## YLaMg in I4mm
PBEsol results
mean Fermi velocity: 2.345 10⁵ m/s
shear modulus (Hill average): 19.61 GPa
Young's modulus (Hill average): 50.15 GPa
elastic constant C11: 58.79 GPa
elastic constant C12: 20.78 GPa
elastic constant C13: 34.81 GPa

## LaSr in P4/nmm
revTPSS results
remark: doubtful
mean Fermi velocity: 1.780 10⁵ m/s

## Ga₃Ag in P4/mmm
HSEsol+SOC results
remark: doubtful
mean Fermi velocity: 10.90 10⁵ m/s

## Sn₂LaMg in P4/mmm
PBEsol results
remark: doubtful
mean Fermi velocity: 6.040 10⁵ m/s

## In₂ZnTi in P4/mmm
WC results
remark: doubtful
mean Fermi velocity: 5.666 10⁵ m/s

## ordered PdIn₀.₅Al₀.₅ in P4/mmm
HSE06 results
remark: doubtful
mean Fermi velocity: 9.880 10⁵ m/s

## ZnCu₂Hf in P4/mmm
HSEsol+SOC results
remark: doubtful
mean Fermi velocity: 4.298 10⁵ m/s

## BiSbAs2 in R3m, -1% uniaxial strain along [1-100]
LDA results
remark: doubtful
mean Fermi velocity: 5.466 10⁵ m/s

## TiSi in P4/mmm, same cell size and shape as TiAl
PBEsol results
mean Fermi velocity: 4.415 10⁵ m/s

## PbAuAs in P3m1
r2SCAN+SOC results
remark: doubtful
mean Fermi velocity: 9.305 10⁵ m/s

## Cu₃Rh in Pmm2
r2SCAN results
remark: doubtful
mean Fermi velocity: 3.772 10⁵ m/s

## ZrTiAu in I4mm
r2SCAN results
mean Fermi velocity: 3.608 10⁵ m/s
Drude plasma energy (mean over directions): 3.310 eV
Drude plasma energy (in the basal plane): 3.501 eV
Drude plasma energy (along c): 2.891 eV
resistivity times mean free path, ρλ (mean over directions): 21.06 10⁻¹⁶ Ω m²
resistivity times mean free path, ρλ (in the basal plane): 19.18 10⁻¹⁶ Ω m²

## AgBaC₂ in P4/mmm
r2SCAN results
remark: doubtful
mean Fermi velocity: 2.314 10⁵ m/s

## AlAg in I4₁/amd, same cell size and shape as AgIn
PBEsol results
remark: doubtful
mean Fermi velocity: 9.831 10⁵ m/s

## CuPt₃ in I4/mmm
PBEsol results
remark: doubtful
mean Fermi velocity: 2.635 10⁵ m/s

## CaZrIr2 in P4/mmm, -4.5% biaxial strain in the (001) plane, other dimensions held
LDA results
remark: doubtful
mean Fermi velocity: 7.011 10⁵ m/s

## Sn₂CaSb in P4/mmm, -4.5% equibiaxial strain in (001)
MS-B86bl results
remark: doubtful
mean Fermi velocity: 8.396 10⁵ m/s
energy relative to the unstrained cell: 29.37 meV/atom

## IrMnHf₂ in Fm3̄m
r2SCAN results
remark: doubtful
mean Fermi velocity: 4.126 10⁵ m/s

## AuAg in P4/nmm, same cell size and shape as AgIn
AM05 results
remark: doubtful
mean Fermi velocity: 10.70 10⁵ m/s

## ordered YIn₀.₅Al₀.₅ in Amm2, same cell size and shape as Y₂InSn
LDA results
remark: doubtful
mean Fermi velocity: 2.682 10⁵ m/s

## SnAuCu in I4mm
HISS results
remark: doubtful
mean Fermi velocity: 12.89 10⁵ m/s

## Ir2ZnSi in P4/mmm
r2SCAN-L results
remark: doubtful
mean Fermi velocity: 6.175 10⁵ m/s

## Nb3Rh in Fm-3m
vdW-DF3-opt1 results
remark: doubtful
mean Fermi velocity: 3.460 10⁵ m/s

## Al₂In in I4/mmm
optB86b-vdW results
remark: doubtful
mean Fermi velocity: 11.31 10⁵ m/s

## In₂Te in P3̄m1
HSE06 results
remark: doubtful
mean Fermi velocity: 6.747 10⁵ m/s

## InPd in P6₃/mmc
r2SCAN results
remark: doubtful
mean Fermi velocity: 8.993 10⁵ m/s

## AlAu₃ in R3̄m
mBEEF results
remark: doubtful
mean Fermi velocity: 7.233 10⁵ m/s

## NiAs-type ScTe, +1% strain applied along the [11̄00] axis
HSE06 results
remark: doubtful
mean Fermi velocity: 4.640 10⁵ m/s

## RhPd₃ in Pm3̄m, same cell size and shape as Pd₃Ag
PBEsol+SOC results
remark: doubtful
mean Fermi velocity: 2.417 10⁵ m/s

## ZnCuSrBa in R3m
PBEsol results
remark: doubtful
mean Fermi velocity: 3.912 10⁵ m/s

## PdRuLa₂ in P4/mmm
PBEsol results
remark: doubtful
mean Fermi velocity: 3.933 10⁵ m/s

## ZnZr₃ in Pm3̄m
SG4 results
remark: doubtful
mean Fermi velocity: 2.788 10⁵ m/s